HSE06+BSE predicts that AlBN2 [R3m, No. 160] (pressurized to 6 GPa) has a refractive index n at 589 nm with electron-hole interaction of 2.224.
MGGAC predicts that SnC2N2O2 [P-1, No. 2] has a directionally averaged hole effective mass (harmonic mean) of 1.173 m_e.
MACE-MPA-0 (machine-learned potential) gives IrMo3Nb4 [Pmmm, No. 47] a volume per atom of 16.7 Å³ per atom.
QSGW gives ScSeF [P6_3/mmc, No. 194] a calculated direct band gap of 2.589 eV.
PBEsol gives AlY2LaN [P4/mmm, No. 123] a bulk modulus of 85 GPa.
r2SCAN gives AuCa2N [R3m, No. 160] a formation energy of -0.91 eV/atom.
vdW-DF2 gives W2Zr2C3 [Imm2, No. 44] (remark: doubtful: it includes the strain energy of another functional's geometry) a formation energy of -0.33 eV/atom.
MACE-MPA-0+D3(BJ) (machine-learned potential) predicts that H2InI5 [P1, No. 1] has a volume per atom of 35.2 Å³ per atom.
BEEF-vdW gives ZnLiNaS2 [P3m1, No. 156] a volume per atom of 18.7 Å³ per atom.
PBEsol gives InLuK2O4 [P2/m, No. 10] (remark: without LO-TO splitting) a highest Γ-point phonon frequency of 504 cm^-1.
r2SCAN predicts that TlRb2NaBr6 [R-3, No. 148] has a calculated direct band gap of 1.651 eV.
HISS+SOC gives InMgAgS3 [Cm, No. 8] (remark: doubtful) a directionally averaged hole effective mass (harmonic mean) of 1.040 m_e.